DFT results

HSEsol gives a (010)-oriented surface of ordered Cd0.6Hg0.4Se0.4Te0.6 in Cm, #8 (4.5 Å film) an ionization energy of 5.9 eV.
DFT-HSE06 predicts that a neutral V_Ti center in Ti2PtPd in Cmmm, #65 (32-atom cell, from the pure elements) (remark: doubtful: it includes the strain energy of another functional's geometry) has a formation energy of 1.7 eV.
DFT-HSE06 gives a (010)-oriented surface of Pb4O2SBr2 in C2/m, #12 (6.1 Å film) a calculated smallest direct gap of 2.260 eV.
DFT-PBEsol gives CaMg6Y in P4/mmm, #123 a density of states within about 0.4 eV of the Fermi level of 0.755 states/eV per atom.
DFT-HSE06 gives a (010)-oriented surface of YSbS3 in P2_1/m, #11 (12.2 Å film) a calculated smallest direct gap of 2.257 eV.
DFT-PBEsol predicts that V3Mo3Sb2 in R32, #155 has a density of states within about 0.4 eV of the Fermi level of 0.622 states/eV per atom.
PET-MAD-S 1.6 (machine-learned potential) predicts that Y5RuIr4 in P4/mmm, #123 has a formation energy of -0.8 eV/atom.
PET-OMat-S (machine-learned potential) predicts that a Na_Te center (4-fold site) in Ga2Te5 in I4/m, #87 (1 in 20) has a substitution energy of -1.2 eV.
DFT-r2SCAN gives a neutral Nb_Ge center in NbGeAs in P4/nmm, #129 (24-atom cell) a mean outward shift of the defect site's first shell of neighbours of 0.032 Å and a largest shift of a host atom of 0.048 Å.
DFT-PBEsol predicts that a neutral Cu_Ga center in CaPtCuGa2 in I-4m2, #119 (25-atom cell) has a density of states within about 0.4 eV of the Fermi level of 0.482 states/eV per atom.
DFT-r2SCAN predicts that a neutral Xe_i center in Ag2Al3 in R-3m, #166 (35-atom cell) has a density of states within about 0.4 eV of the Fermi level of 0.264 states/eV per atom.
DFT-r2SCAN gives a (11-20)-oriented surface of LaCu2InO4 in P-3m1, #164 (5.4 Å film) a surface energy of 0.8 J/m2.
DFT-r2SCAN gives the (010) surface of W2GeSi3 in Immm (11.9 Å film) a surface energy of 2.3 J/m2.
SevenNet-l3i5+D3(BJ) (machine-learned potential) predicts that BaSnO3 in R-3, #148 has a formation energy of -2.2 eV/atom.
DFT-PBEsol predicts that the (10-10) surface of Zr3Rh2NiGa3 in P-62m (12.3 Å film) has a work function of 3.9 eV.
DFT-HSE06 predicts that an Ag_Pt center in Ca3PtZn3 in P-1, #2 (1 in 4) has a density of states within about 0.4 eV of the Fermi level of 0.505 states/eV per atom.
r2SCAN+rVV10 predicts that a Bi_Mo center (site 2 of 3) in TiMo3S2Se6 in P3m1, #156 (1 in 12) has a lattice constant a of 3.357 Å, a lattice constant c of 25.57 Å, a mean distance from the doped site to its 6 nearest neighbours of 2.741 Å and a change in volume per atom of 2.422 %.
r2SCAN+rVV10 predicts that a (010)-oriented surface of NaNiO2 in P2_1/c, #14 (4.5 Å film) (remark: doubtful: it includes the strain energy of another functional's geometry) has a surface energy of 1.4 J/m2.
DFT-r2SCAN predicts that the (100) surface of In4AlP2Sb3 in C2 (9.7 Å film) has an ionization energy of 4.5 eV.
DFT-PBEsol gives a (010)-oriented surface of MnB4 in Pnnm, #58 (8.0 Å film) a mean distance to the nearest neighbour of 1.746 Å, a distance between the film's outermost nuclei of 7.332 Å and a shortest distance between two atoms of 1.620 Å.
r2SCAN+rVV10 gives S substituting for Se (site 2 of 4) in Mo3VSe8 in Pmm2 (12.5% S) a density of states within about 0.4 eV of the Fermi level of 0.328 states/eV per atom.
evGW0@r2SCAN gives a neutral V_O center (next to 3 Si) in ZrSi3O8 in Cmmm, #65 (24-atom cell) a calculated gap between filled and empty levels of 3.161 eV.
MACE-MPA-0 (machine-learned potential) gives a (110)-oriented surface of MgSc2Mn in P4/mmm, #123 (6.7 Å film) a surface energy of 1.1 J/m2.
rSCAN predicts that a neutral Ti_Sr center (site 2 of 4) in ordered Ba0.375Sr0.625TiO3 in P4/mmm, #123 (40-atom cell, from the pure elements) (remark: doubtful: it includes the strain energy of another functional's geometry) has a formation energy of 4.3 eV.
HISS predicts that Ti3ZnO in Cmcm, #63 has a density of states within about 0.4 eV of the Fermi level of 0.417 states/eV per atom.
DFT-r2SCAN gives ordered Mg0.5Cd0.5I2 in P2/m, #10 a calculated band gap of 2.5 eV.
MS-B86bl gives a neutral Se_Te center in TiPtSe3Te in P3m1, #156 (24-atom cell, from the pure elements) (remark: doubtful: it includes the strain energy of another functional's geometry) a formation energy of -0.2 eV.
SCAN+rVV10 gives a Ru_Ir center in IrPt2 in P-3m1, #164 (1 in 9) a density of states within about 0.4 eV of the Fermi level of 1.280 states/eV per atom.
DFT-PBEsol predicts that Ta5Mn4Rh in P4/mmm, #123 has a volume of 14 Å³/atom.
r2SCAN+D3(BJ) gives the (001) surface of ScAgTe2 in P-421m (4.6 Å film) a surface energy of 0.3 J/m2.
DFT-PBEsol predicts that a neutral Sn vacancy (5-fold site) in Pb2CdSn3S6 in P-1 (36-atom cell) has a mean outward shift of the defect site's first shell of neighbours of 0.091 Å and a largest shift of a host atom of 0.646 Å.
r2SCAN+rVV10 gives a neutral Zn-on-Tl antisite in TlZnCl3 in Cc (30-atom cell) (remark: doubtful: it relaxed to a cell whose proportions differ from the given one's by over 8%) a net spin moment of the cell of 1 μB and a largest spin moment on one atom of 0.365 μB.